Calculated properties

Calculations on an ultrathin sheet of ordered Sn0.5Si0.5STe0.25Se0.75 with PET-MAD-S 1.6 (machine-learned potential) yield an energy of mixing from SnSiS2Se2 and SnSiS2Te2 as such sheets of 3.265 meV/atom.